First-principles data

1. triclinic C$_{28}$H$_{22}$Br$_{4}$O$_{4}$ (P$\bar{1}$): r2SCAN+rVV10 closest H–O contact distance 1.00 Å, closest C–H contact distance 1.08 Å, closest C–O contact distance 1.25 Å, C–C nearest-neighbor distance 1.36 Å, closest C–Br contact distance 1.89 Å
2. orthorhombic Y$_{4}$Al$_{3}$Sn intermetallic (Pmm2): r2SCAN Al–Al nearest-neighbor distance 2.65 Å, closest Al–Sn contact distance 2.74 Å, closest Y–Al contact distance 3.13 Å, closest Y–Sn contact distance 3.14 Å
3. tetragonal rubidium vanadium chloride Rb$_{2}$VCl$_{4}$ (I4/mmm): r2SCAN+U+rVV10 closest V–Cl contact distance 2.47 Å, closest Rb–Cl contact distance 3.23 Å
4. trigonal strontium neptunium hafnium oxide SrNpHfO$_{6}$ (P$\bar{3}$1c): r2SCAN+U closest Np–O contact distance 2.07 Å, closest Hf–O contact distance 2.09 Å, closest Sr–O contact distance 2.56 Å
5. trigonal CoGaIO$_{6}$ (P$\bar{3}$1c): r2SCAN closest I–O contact distance 1.89 Å, closest Ga–O contact distance 1.97 Å, closest Co–O contact distance 2.13 Å
6. Sr2PdAg3Sb4 (P-4m2): r2SCAN+rVV10 closest Ag–Sb contact distance 2.67 Å, closest Pd–Sb contact distance 2.75 Å, closest Sr–Sb contact distance 3.51 Å
7. ZnMnGe2O6 (C2/c): r2SCAN+U closest Ge–O contact distance 1.73 Å, closest Zn–O contact distance 1.91 Å, closest Mn–O contact distance 2.14 Å
8. monoclinic PbCu$_{2}$(TeO$_{3}$)$_{2}$Cl$_{2}$ (P2$_{1}$): r2SCAN+U closest Te–O contact distance 1.87 Å, closest Cu–O contact distance 1.92 Å, closest Cu–Cl contact distance 2.31 Å, closest Pb–O contact distance 2.46 Å
9. tetragonal thallium lead yttrium fluoride TlPbYF$_{6}$ (P4$_{2}$nm): r2SCAN closest Y–F contact distance 2.18 Å, closest Pb–F contact distance 2.43 Å, closest Tl–F contact distance 2.63 Å
10. triclinic Pt$_{2}$Cu$_{3}$Zn$_{6}$ intermetallic (P1): r2SCAN closest Cu–Zn contact distance 2.56 Å, closest Pt–Zn contact distance 2.60 Å
11. orthorhombic Tl$_{2}$VBrCl$_{5}$ (Imm2): r2SCAN+U+rVV10 closest V–Cl contact distance 2.30 Å, closest V–Br contact distance 2.51 Å, closest Tl–Br contact distance 3.40 Å, closest Tl–Cl contact distance 3.40 Å
12. rhombohedral Sn$_{3}$W(PO$_{4}$)$_{6}$ (R3): r2SCAN closest P–O contact distance 1.51 Å, closest W–O contact distance 1.89 Å, closest Sn–O contact distance 2.00 Å
13. Ce1 F8 Na3 (Pm-3m): r2SCAN closest Ce–F contact distance 2.26 Å, closest Na–F contact distance 2.39 Å
14. monoclinic Sr$_{2}$MgCu$_{6}$Zn intermetallic (C2/m): r2SCAN Cu–Cu nearest-neighbor distance 2.42 Å, closest Cu–Zn contact distance 2.45 Å, closest Mg–Cu contact distance 2.58 Å, closest Sr–Cu contact distance 3.22 Å
15. rhombohedral thallium calcium manganese iodide Tl$_{2}$CaMnI$_{6}$ (R3): r2SCAN+U+rVV10 closest Mn–I contact distance 2.90 Å, closest Ca–I contact distance 3.08 Å, closest Tl–I contact distance 3.46 Å
16. orthorhombic cesium lanthanum beryllium selenide CsLaBeSe$_{3}$ (Cmcm): r2SCAN+rVV10 closest Be–Se contact distance 2.21 Å, closest La–Se contact distance 2.94 Å, closest Cs–Se contact distance 3.62 Å
17. orthorhombic cobalt rhodium germanide CoRhGe$_{2}$ (Pmc2$_{1}$): r2SCAN closest Co–Ge contact distance 2.38 Å, closest Rh–Ge contact distance 2.42 Å
18. monoclinic sodium protactinium hafnium selenide Na$_{3}$PaHf$_{2}$Se$_{6}$ (C2/m): r2SCAN closest Hf–Se contact distance 2.72 Å, closest Na–Se contact distance 2.87 Å, closest Pa–Se contact distance 2.87 Å
19. monoclinic C$_{2}$H$_{9}$MnNO$_{7}$P$_{2}$ (Cc): r2SCAN+U+rVV10 closest H–O contact distance 0.99 Å, closest N–H contact distance 1.03 Å, closest H–C contact distance 1.09 Å, closest P–O contact distance 1.50 Å, closest Mn–O contact distance 2.11 Å
20. rhombohedral CsRb$_{2}$KAu$_{4}$ intermetallic (R$\bar{3}$m): r2SCAN closest K–Au contact distance 3.42 Å, closest Rb–Au contact distance 3.45 Å, closest Cs–Au contact distance 3.60 Å
21. tetragonal thorium ruthenium silicide ThRuSi$_{3}$ (I4mm): r2SCAN closest Ru–Si contact distance 2.35 Å, closest Th–Si contact distance 3.08 Å
22. monoclinic KLiP$_{2}$O$_{6}$ (C2/c): r2SCAN closest P–O contact distance 1.48 Å, closest Li–O contact distance 1.89 Å, closest K–O contact distance 2.70 Å
23. TiRuB (Pbam): r2SCAN B–B nearest-neighbor distance 1.82 Å, closest Ru–B contact distance 2.20 Å, closest Ti–B contact distance 2.32 Å
24. triclinic ScSe$_{2}$Br$_{2}$ (P$\bar{1}$): r2SCAN+rVV10 Se–Se nearest-neighbor distance 2.25 Å, closest Sc–Br contact distance 2.62 Å